DFT results

tetragonal barium iron tantalate (P4/mmm), spin-restricted | DFT-PBE | length of lattice vector a: 4.050 Å | unit-cell parameter c: 8.062 Å | mass density: 7.627 g/cm^3 | average distance from each atom to its closest neighbor: 2.151 Å
orthorhombic Al4Cu (Ccce) | WC | D(E) averaged from about 0.2 eV below to about 0.2 eV above E_F: 0.333 states/eV per atom
monoclinic O20ReTa3V4 (Pm) | PBE+U | length of lattice vector a: 7.018 Å | b-axis lattice constant: 5.587 Å | unit-cell parameter c: 12.04 Å | conventional unit cell angle β: 90.30 deg
tetragonal Ba2O6PbZr (P4/mmm) | DFT-PBEsol | theoretical lowest direct bandgap: 0.515 eV
4H-zinc sulfide, starting from the P63mc structure | B3LYP | theoretical VBM–CBM gap: 3.81 eV [measured: band gap 3.85 eV (4H)]
half-Heusler PtSnTi, +1.5% (001) biaxial strain | hybrid DFT (HSE06) | theoretical lowest direct bandgap: 2.128 eV
trigonal ordered Cd0.75Zn0.25Se (P3m1), shear strain of +1.5% between the [11-20] and [1-100] directions | HSE06@PBE | theoretical lowest direct bandgap: 1.326 eV
HfSe2Te2V, freestanding sheet, uniaxially strained by +2% along a shortest lattice vector, transverse dimensions unchanged | DFT-PBE (remark: doubtful) | work function: 5.22 eV